Simulation summary

Calculations on UCoSn in P-62m with r²SCAN yield a rigidity modulus of 57 GPa and a Young's modulus of elasticity of 146 GPa.
Calculations on BaGeN2 in #64 (no spin) with r2SCAN+rVV10 yield a rigidity modulus of 31.7 GPa and a Young's modulus of elasticity of 86.4 GPa.
Calculations on Cs2Ag2TiS4 in #132 with r²SCAN yield a rigidity modulus of 14 GPa and a Young's modulus of elasticity of 35 GPa.
With r2SCAN+rVV10, we obtain for KBiTe2 in #166 a rigidity modulus of 18 GPa and a Young's modulus of elasticity of 44 GPa.
Calculations on Ba2GeSe4 in #40 with r2SCAN+rVV10 yield a rigidity modulus of 14 GPa and a Young's modulus of elasticity of 37 GPa.
With r2SCAN+rVV10, we obtain for NaSc3Se4 in #194 a rigidity modulus of 32 GPa and a Young's modulus of elasticity of 81 GPa.
With r²SCAN, we obtain for TaNb4C4 in #87 a rigidity modulus of 167 GPa and a Young's modulus of elasticity of 413 GPa.
With r²SCAN, we obtain for perovskite InCrO3 a rigidity modulus of 99 GPa and a Young's modulus of elasticity of 256 GPa.
With r²SCAN, we obtain for Ca3Pt4Cd8 in Fm-3m a rigidity modulus of 27 GPa and a Young's modulus of elasticity of 73 GPa.
With r²SCAN, we obtain for Co2PdSe4 in #227 a rigidity modulus of 27 GPa and a Young's modulus of elasticity of 74 GPa.
Calculations on Pb3Bi2Te6 in #166 with r2SCAN+rVV10 yield a rigidity modulus of 22 GPa and a Young's modulus of elasticity of 54 GPa.
With r2SCAN+rVV10, we obtain for K3BP2 in C2/c a rigidity modulus of 10 GPa and a Young's modulus of elasticity of 25 GPa.
Calculations on Hg3BeSe4 in #121 with r²SCAN yield a rigidity modulus of 20 GPa and a Young's modulus of elasticity of 53 GPa.
Calculations on BaCu7Ga6 in #72 with r²SCAN yield a rigidity modulus of 66 GPa and a Young's modulus of elasticity of 163 GPa.
Calculations on Ca2Ag3 in #64 with r²SCAN yield a rigidity modulus of 18 GPa and a Young's modulus of elasticity of 47 GPa.
With r²SCAN, we obtain for Ti3NbAl2 in P-3m1 a rigidity modulus of 68 GPa and a Young's modulus of elasticity of 174 GPa.
Calculations on LiSn4Te5 in #12 with r2SCAN+rVV10 yield a rigidity modulus of 22 GPa and a Young's modulus of elasticity of 56 GPa.
With r²SCAN, we obtain for Zn2GaO2N in #36 a rigidity modulus of 60 GPa and a Young's modulus of elasticity of 161 GPa.
With r2SCAN+U+rVV10, we obtain for pyrochroite Mn(OH)2 in #164 a rigidity modulus of 33 GPa and a Young's modulus of elasticity of 83 GPa.
Calculations on ordered Mg0.25Hg0.5Cd0.25Te in #121 with r2SCAN+rVV10 yield a rigidity modulus of 13 GPa and a Young's modulus of elasticity of 36 GPa.
Calculations on Mg17AuAl11 in #8 with r²SCAN yield a rigidity modulus of 27 GPa and a Young's modulus of elasticity of 70 GPa.
Calculations on Y2ZrO5 in #14 with r²SCAN yield a rigidity modulus of 53 GPa and a Young's modulus of elasticity of 142 GPa.
Calculations on Na24Er7SbBr48 in #2 with r2SCAN+rVV10 yield a rigidity modulus of 10 GPa and a Young's modulus of elasticity of 27 GPa.
Calculations on Na4CuTeO6 in P2/c with r²SCAN yield a rigidity modulus of 49 GPa and a Young's modulus of elasticity of 121 GPa.